Computed values

r2SCAN+rVV10 gives Ga3In4P6Sb (space group R3m, rhombohedral) a ΔHf of -0.3 eV per atom.

GFN1-xTB (tight binding) gives Ge2Si5C (space group P3m1) a theoretical bandgap energy of 0.0 eV.